First-principles data

Task: estimate the Boltzmann equation in r2SCAN result for Li₃LuP₂ [P3̄m1].
Answer: proportion of the phonon thermal conductivity due to interband tunnelling at room temperature in r2SCAN 6.90 %, κ_L,max/κ_L,min at room temperature (r2SCAN, BTE) 1.37, lowest directional κ_L at room temperature (r2SCAN, phonon BTE) 3.48 W/mK, mean phonon Γ/ω (r2SCAN, 300 K) 2.5 % and κ_l,avg (300 K, phonon BTE, r2SCAN) 4.34 W/mK

Q: What does Boltzmann equation in r2SCAN give for Lu₂O₂(O₂) [C2/m]?
A: The proportion of the phonon thermal conductivity due to interband tunnelling at room temperature in r2SCAN is 0.75 %, the κ_L,max/κ_L,min at room temperature (r2SCAN, BTE) is 1.25, the lowest directional κ_L at room temperature (r2SCAN, phonon BTE) is 18.12 W/mK, the mean phonon Γ/ω (r2SCAN, 300 K) is 1.1 % and the κ_l,avg (300 K, phonon BTE, r2SCAN) is 20.81 W/mK.

Task: estimate the Boltzmann equation in r2SCAN result for Ag₂ZnSiTeS₃ [Cm].
Answer: proportion of the phonon thermal conductivity due to interband tunnelling at room temperature in r2SCAN 13.34 %, κ_L,max/κ_L,min at room temperature (r2SCAN, BTE) 1.53, lowest directional κ_L at room temperature (r2SCAN, phonon BTE) 0.72 W/mK, mean phonon Γ/ω (r2SCAN, 300 K) 4.8 % and κ_l,avg (300 K, phonon BTE, r2SCAN) 0.91 W/mK

Q: What does Boltzmann equation in r2SCAN give for beta-Al2TiO5 [Cmcm]?
A: The proportion of the phonon thermal conductivity due to interband tunnelling at room temperature in r2SCAN is 6.70 %, the mean phonon Γ/ω (r2SCAN, 300 K) is 2.4 % and the κ_l,avg (300 K, phonon BTE, r2SCAN) is 12.47 W/mK.
When Al2TiO5 (Cmcm) is measured, the thermal conductivity is 2 W/(m K) (orthorhombic, ceramic, 293 K).

Q: What does Boltzmann equation in r2SCAN give for Na₂Zn₃F₈ [C2/m]?
A: The proportion of the phonon thermal conductivity due to interband tunnelling at room temperature in r2SCAN is 18.29 %, the κ_L,max/κ_L,min at room temperature (r2SCAN, BTE) is 1.69, the lowest directional κ_L at room temperature (r2SCAN, phonon BTE) is 1.81 W/mK, the mean phonon Γ/ω (r2SCAN, 300 K) is 5.2 % and the κ_l,avg (300 K, phonon BTE, r2SCAN) is 2.50 W/mK.

Task: estimate the Boltzmann equation in r2SCAN result for HfSnO₄ [Cmmm].
Answer: proportion of the phonon thermal conductivity due to interband tunnelling at room temperature in r2SCAN 1.01 %, κ_L,max/κ_L,min at room temperature (r2SCAN, BTE) 1.84, lowest directional κ_L at room temperature (r2SCAN, phonon BTE) 25.40 W/mK, mean phonon Γ/ω (r2SCAN, 300 K) 1.0 % and κ_l,avg (300 K, phonon BTE, r2SCAN) 33.10 W/mK

Task: estimate the Boltzmann equation in r2SCAN result for EuMnSbF [P4/nmm].
Answer: proportion of the phonon thermal conductivity due to interband tunnelling at room temperature in r2SCAN 2.24 % and mean phonon Γ/ω (r2SCAN, 300 K) 1.5 %

Q: What does Boltzmann equation in r2SCAN give for dolomite-type SrMg(CO₃)₂?
A: The proportion of the phonon thermal conductivity due to interband tunnelling at room temperature in r2SCAN is 17.46 %, the κ_L,max/κ_L,min at room temperature (r2SCAN, BTE) is 1.33, the lowest directional κ_L at room temperature (r2SCAN, phonon BTE) is 1.94 W/mK, the mean phonon Γ/ω (r2SCAN, 300 K) is 5.6 % and the κ_l,avg (300 K, phonon BTE, r2SCAN) is 2.37 W/mK.

Task: estimate the Boltzmann equation in r2SCAN result for Ag₂ZnIn₂S₅ [Cm].
Answer: proportion of the phonon thermal conductivity due to interband tunnelling at room temperature in r2SCAN 8.40 %, κ_L,max/κ_L,min at room temperature (r2SCAN, BTE) 1.90, lowest directional κ_L at room temperature (r2SCAN, phonon BTE) 0.99 W/mK, mean phonon Γ/ω (r2SCAN, 300 K) 2.9 % and κ_l,avg (300 K, phonon BTE, r2SCAN) 1.38 W/mK

Q: What does Boltzmann equation in r2SCAN give for wurtz-stannite AgCd₂GaS₄?
A: The proportion of the phonon thermal conductivity due to interband tunnelling at room temperature in r2SCAN is 5.36 %, the κ_L,max/κ_L,min at room temperature (r2SCAN, BTE) is 1.12, the lowest directional κ_L at room temperature (r2SCAN, phonon BTE) is 1.81 W/mK, the mean phonon Γ/ω (r2SCAN, 300 K) is 2.2 % and the κ_l,avg (300 K, phonon BTE, r2SCAN) is 1.93 W/mK.

Task: estimate the Boltzmann equation in r2SCAN result for LaTeF [P6₃/mmc].
Answer: proportion of the phonon thermal conductivity due to interband tunnelling at room temperature in r2SCAN 1.95 %, κ_L,max/κ_L,min at room temperature (r2SCAN, BTE) 1.22, lowest directional κ_L at room temperature (r2SCAN, phonon BTE) 4.34 W/mK, mean phonon Γ/ω (r2SCAN, 300 K) 1.6 % and κ_l,avg (300 K, phonon BTE, r2SCAN) 4.66 W/mK

Q: What does Boltzmann equation in r2SCAN give for Cu₆TaNbS₈ [P4̄m2]?
A: The proportion of the phonon thermal conductivity due to interband tunnelling at room temperature in r2SCAN is 2.80 %, the κ_L,max/κ_L,min at room temperature (r2SCAN, BTE) is 1.03, the lowest directional κ_L at room temperature (r2SCAN, phonon BTE) is 4.04 W/mK, the mean phonon Γ/ω (r2SCAN, 300 K) is 2.3 % and the κ_l,avg (300 K, phonon BTE, r2SCAN) is 4.07 W/mK.

Q: What does Boltzmann equation in r2SCAN give for OsP₄ [P2₁/c]?
A: The proportion of the phonon thermal conductivity due to interband tunnelling at room temperature in r2SCAN is 1.12 %, the κ_L,max/κ_L,min at room temperature (r2SCAN, BTE) is 1.31, the lowest directional κ_L at room temperature (r2SCAN, phonon BTE) is 20.99 W/mK, the mean phonon Γ/ω (r2SCAN, 300 K) is 0.3 % and the κ_l,avg (300 K, phonon BTE, r2SCAN) is 24.70 W/mK.

Q: What does Boltzmann equation in r2SCAN give for Cu₂SnSe₂S [Cmc2₁]?
A: The proportion of the phonon thermal conductivity due to interband tunnelling at room temperature in r2SCAN is 2.26 % and the mean phonon Γ/ω (r2SCAN, 300 K) is 3.5 %.